Computed values

SevenNet-0 (machine-learned potential) predicts that NbSiC₂ (space group P3m1) has a lowest optical phonon frequency at Γ (imaginary shown as negative) of 66.97 cm⁻¹.

GFN1-xTB (tight binding) gives Al6P4SbAs (space group Cm) a lowest optical phonon frequency at Γ (imaginary shown as negative) of 60.66 cm⁻¹.

PET-OMat-S (machine-learned potential) predicts that Hf₃Ag₃Sn₂ (space group P4mm) has a lowest optical phonon frequency at Γ (imaginary shown as negative) of 67.04 cm⁻¹.

DFT (PBE) gives LiC (space group Immm) a lowest optical phonon frequency at Γ (imaginary shown as negative) of 287.1 cm⁻¹, a relative permittivity εr (electronic contribution, averaged over directions) of 3.309 and a long-wavelength refractive index n∞ averaged over polarisation directions of 1.819.

PET-OMat-S (machine-learned potential) gives YZn₂Si₂ (space group P-3m1) a lowest optical phonon frequency at Γ (imaginary shown as negative) of 72.63 cm⁻¹.

SevenNet-l3i5 (machine-learned potential) predicts that PdFeGaAl (space group P4mm) has a lowest optical phonon frequency at Γ (imaginary shown as negative) of 104.1 cm⁻¹.

DFT-LDA gives MoZrSe₄ (space group P-6m2) (+2% (0001) biaxial strain) a lowest optical phonon frequency at Γ (imaginary shown as negative) of 18.59 cm⁻¹.

GFN1-xTB (tight binding) predicts that hexagonal close-packed Ti (-0.8% (0001) biaxial strain) has a lowest optical phonon frequency at Γ (imaginary shown as negative) of 150.5 cm⁻¹.

PBEsol+D3 predicts that Nowotny–Juza LiZnAs has a lowest optical phonon frequency at Γ (imaginary shown as negative) of 197.6 cm⁻¹.

DFT-LDA gives osbornite (TiN) (biaxially strained by +1.5% in the (001) plane, cell otherwise fixed) a lowest optical phonon frequency at Γ (imaginary shown as negative) of 507.3 cm⁻¹.

PET-OMAD-S+D3(BJ) (machine-learned potential) gives ordered Ga₀.₅Al₀.₅As₀.₅Sb₀.₅ (space group R3m) (with the lattice vectors of GaAlPSb) a lowest optical phonon frequency at Γ (imaginary shown as negative) of 43.15 cm⁻¹.

PET-OMat-S (machine-learned potential) gives Sc₂Y₂AlN₅ (space group I4mm) a lowest optical phonon frequency at Γ (imaginary shown as negative) of -257.3 cm⁻¹.

SevenNet-l3i5 (machine-learned potential) gives SrCdOTe (space group Cmcm) a lowest optical phonon frequency at Γ (imaginary shown as negative) of -166.2 cm⁻¹.

DFT (PBEsol) gives ordered Ga₀.₇₅Al₀.₂₅As (space group Pmm2) (-1% (100) biaxial strain) a lowest optical phonon frequency at Γ (imaginary shown as negative) of 70.59 cm⁻¹.

PET-MAD-S 1.6 (machine-learned potential) gives C54 TiSi2 (space group Fddd) a lowest optical phonon frequency at Γ (imaginary shown as negative) of 201.5 cm⁻¹.

PET-OMat-S (machine-learned potential) predicts that Cr₂SbCl (space group R-3m) has a lowest optical phonon frequency at Γ (imaginary shown as negative) of -45.41 cm⁻¹.